DFT results

With DD-RSH-CAM, we obtain for a Mo_i center in wurtzite cadmium sulfide a r_min(Mo–S), charge state q = +3 of 2.57 Å, a r_min(Mo–S), charge state q = +2 of 2.60 Å, a r_min(Mo–S), charge state q = +1 of 2.60 Å and a r_min(Mo–S), charge state q = 0 of 2.45 Å.

With HSE06, we obtain for interstitial Mo in 1T-HfS2 [P-3m1] a r_min(Mo–S), charge state q = +3 of 2.49 Å, a r_min(Mo–S), charge state q = +2 of 2.51 Å and a r_min(Mo–S), charge state q = +1 of 2.50 Å.